Computed values

According to CHGNet 0.3.0 (machine-learned potential), NaAgCdSeS [P3m1, No. 156] has a volume of 23.7 Å³ per atom. At the r2SCANh level, In$_2$Al$_3$P$_2$Sb$_3$ [R3m, No. 160] shows a computed band gap of 0.61 eV. At the r2SCAN meta-GGA level, Y5As [R-3m] shows a density of 4.489 g/cm³, a mean distance to the nearest neighbour of 3.204 Å, a lattice constant a of 3.810 Å, a lattice constant c of 45.84 Å and a mean distance from the As site to its 6 nearest neighbours of 2.798 Å. According to MACE-MPA-0 (machine-learned potential), MoAu$_3$ [R$\bar{3}$m, No. 166] has a volume of 17.3 Å³ per atom. At the r2SCAN meta-GGA level, 2H-SrNiO$_3$ (+0.8% biaxial strain in the (11-20) plane) (remark: doubtful) shows a hole mass (harmonic mean over directions) of 3.705 m_e. At the HSE06 hybrid DFT level, Sb$_2$TeO$_6$ [Ccce, No. 68] shows a volume of 13.5 Å³ per atom. According to r2SCAN+D3(BJ), C$_{12}$H$_8$O$_4$S$_4$ [C222$_1$, No. 20] (-2.4% biaxial strain in the (001) plane) has an electron effective mass of 1.59 electron masses. According to r2SCAN+D3(BJ), In4Al2NAs5 [P3m1] (remark: doubtful: it includes the strain energy of another functional's geometry) has a formation energy of -0.34 eV per atom. At the DFT (PBEsol) level, Ti2NbAl [P4/mmm] shows a lowest optical phonon at the zone centre (negative if imaginary) of 197.4 cm⁻¹. According to r2SCAN meta-GGA, V3NiN [Pm-3m] (on the lattice of V3PtN) has a magnetic moment of 0.56 μB per atom. According to PET-MAD-S 1.6 (machine-learned potential), Ti$_7$Bi [I4/mmm, No. 139] has a volume of 18.2 Å³ per atom. At the rVV10 level, TiZr$_3$S$_4$Se$_4$ [P3m1, No. 156] (remark: without LO-TO splitting) shows a highest zone-center phonon of 326 cm⁻¹. At the r2SCAN+D3(BJ) level, C$_{10}$H$_7$F$_2$N$_3$O [P$\bar{1}$, No. 2] (at 2 GPa) (remark: doubtful) shows a hole mass (harmonic mean over directions) of 1.876 m_e. At the DFT (PBEsol) level, LaIrSiP [P4/nmm, No. 129] shows a lowest optical phonon at the zone centre (negative if imaginary) of 71.07 cm⁻¹. At the r2SCAN+rVV10 level, NbWMoTe$_6$ [Cm, No. 8] shows a density of 8.109 g/cm³, a mean distance to the nearest neighbour of 2.732 Å, a lattice constant a of 13.90 Å, a lattice constant b of 3.613 Å, a lattice constant c of 10.83 Å and a β of the conventional cell of 121.0 °. According to vdW-DF2, RbNCO [R3m, No. 160] (on the lattice of KNCO) (remark: without LO-TO splitting) has a highest zone-center phonon of 2199 cm⁻¹.